Calculated properties

We ran PBEsol on HSE06 geometries on sulfur replacing nitrogen complexed with manganese replacing gallium in wurtzite GaN (charge +1, spin 2, about Cs symmetry, nucleus: Ga with 4 N at 1.92 to 1.97 Å, 2.87 Å from the atom with the most spin, mean of 2 alike) and found that its ⁶⁹Ga quadrupole coupling constant is -11.6 MHz and its integrated spin magnetization in the atom's Voronoi volume is 0.011 electrons. When In on Ga's site next to a vacancy of Ga in beta-Ga2O3 (C2/m) (charge -2, spin 1/2, on the Ga site with 4 O at a mean 1.84 Å and the Ga site with 6 O at a mean 2.00 Å, about Cs symmetry, nucleus: Ga with 6 O at 1.93 to 2.06 Å, part of the defect, 3.59 Å from the atom with the most spin) is calculated with PBEsol on HSE06 geometries, the ⁶⁹Ga quadrupole coupling constant is 9.64 MHz and the integrated spin magnetization in the atom's Voronoi volume is -0.001 electrons.